Computed values

Crystal & Case & Theory & Remark & Result \\
\hline
self-trapped holes (a peroxide at charge +2) in amorphous In-Ga oxide (In:Ga = 3:1) & on atoms within a few Å of an O site at the top of the valence band, originally bonded to In at 2.05 Å, In at 2.14 Å, In at 2.19 Å & HISS & a learned potential made the glass; not checked against measurements, and a related check on crystals missed; one site in one model & (2+/0) charge transition level below the CBM 1.48 eV; (2+/0) charge transition level above the VBM 1.61 eV \\
vacant O site in amorphous InGaZnO4 & 168-atom sample no. 1 & HSE06 (relaxed in HSE06) & a learned potential made the glass; not checked against measurements; the RPA puts such levels lower in energy & +2/0 transition level depth below the conduction band edge, from the global-minimum site of each charge state -0.10 eV \\
O_i in a-In-Ga-Zn-O (In:Ga:Zn = 2:1:3) & mean over sites & HSE06 (relaxed in HSE06) & a learned potential made the glass; not checked against measurements, and a related check on crystals missed & (0/−) charge transition level below the CBM 0.35 eV; (−/2−) charge transition level below the CBM 1.19 eV; (0/2−) charge transition level above the VBM 1.46 eV; (0/−) charge transition level above the VBM 1.89 eV; (−/2−) charge transition level above the VBM 1.05 eV \\
O_i in a-In-Ga-Zn-O (In:Ga:Zn = 1:3:2) & at a site where it rests at charge 0 as a peroxide ion, with O bonded to Ga at 1.87 Å, Zn at 2.03 Å, and O bonded to Zn at 2.13 Å, In at 2.20 Å & HSE06 & a learned potential made the glass; not checked against measurements, and a related check on crystals missed; the RPA puts such levels lower in energy; one site in one model; includes a lasting rearrangement of the glass & (0/2−) charge transition level below the CBM 1.05 eV \\
F on O's site in amorphous In-Ga-Zn oxide (In:Ga:Zn = 5:1:6) & at an O site originally bonded to In at 1.99 Å, In at 2.19 Å, In at 2.20 Å, In at 2.24 Å & HSE06 & a learned potential made the glass; not checked against measurements; one site in one model & (+/−) charge transition level below the CBM -0.52 eV \\
nitrogen substituting for oxygen in amorphous indium zinc oxide with In:Zn = 1:1 & at an O site originally bonded to Zn at 1.92 Å, Zn at 1.96 Å, Zn at 2.04 Å, In at 2.21 Å & HISS & a learned potential made the glass; not checked against measurements, and a related check on crystals missed; one site in one model; includes a lasting rearrangement of the glass & (+/−) charge transition level below the CBM 0.44 eV; (+/−) charge transition level above the VBM 2.40 eV \\
H interstitial in an amorphous In-Ga mixed oxide (In:Ga = 1:2 by moles of metal) & 180-atom sample no. 7 & r2SCAN & a learned potential made the glass; not checked against measurements; the RPA puts such levels lower in energy & level depth E_C − ε(+1/-1) with each charge at its own most stable site (charge -1 limited to the hydride form) -0.83 eV; +1/-1 transition level depth below the conduction band edge, from the global-minimum site of each charge state -0.69 eV \\
Cl_O in amorphous In-Ga-Zn-O (In:Ga:Zn = 1:1:4) & at an O site originally bonded to Ga at 1.84 Å, Zn at 1.99 Å, In at 2.18 Å, Zn at 2.25 Å & HSE06 & a learned potential made the glass; not checked against measurements; one site in one model & (+/−) charge transition level below the CBM -0.40 eV \\
N on O's site in amorphous In-Zn oxide (In:Zn = 2:1) & at an O site originally bonded to In at 2.05 Å, In at 2.10 Å, In at 2.20 Å, In at 2.34 Å & DD-PBE0 & a learned potential made the glass; not checked against measurements, and a related check on crystals missed; one site in one model & (+/−) charge transition level below the CBM 0.00 eV; (+/−) charge transition level above the VBM 2.54 eV \\
N on O's site in amorphous In-Ga oxide (In:Ga = 1:1) & at an O site originally bonded to Ga at 1.84 Å, Ga at 1.84 Å, In at 2.18 Å & HISS & a learned potential made the glass; not checked against measurements, and a related check on crystals missed; one site in one model; includes a lasting rearrangement of the glass & (+/−) charge transition level below the CBM 0.82 eV; (+/−) charge transition level above the VBM 2.97 eV \\
peroxide-type STH defect (q = +2) in a-InGaZnO (In/Ga/Zn = 10/1/1) & on atoms within a few Å of an O site at the top of the valence band, originally bonded to Ga at 1.89 Å, In at 2.10 Å, In at 2.25 Å, In at 2.38 Å & HSE06 & a learned potential made the glass; not checked against measurements, and a related check on crystals missed; one site in one model; includes a lasting rearrangement of the glass & (2+/0) charge transition level below the CBM 1.19 eV; (2+/0) charge transition level above the VBM 0.97 eV \\
fluorine substituting for oxygen in amorphous gallium zinc oxide with Ga:Zn = 5:1 & at an O site originally bonded to Ga at 1.90 Å, Ga at 1.92 Å, Zn at 2.01 Å, Zn at 2.12 Å & DD-PBE0 & a learned potential made the glass; not checked against measurements; one site in one model & (+/−) charge transition level below the CBM 0.39 eV \\
H_i in a-In-Ga-Zn-O (In:Ga:Zn = 3:2:1) & mean over samples & HISS & a learned potential made the glass; not checked against measurements & level depth E_C − ε(+1/-1) with each charge at its own most stable site (charge -1 limited to the hydride form) -0.61 eV \\
fluorine ad-atom on a free-standing single sheet of hexagonal BN & - & dielectric-dependent range-separated hybrid r²SCAN & depends on the cell's size; the conduction band edge is a weakly bound state; such values missed their lab check & (+/0) charge transition level below the CBM 7.52 eV \\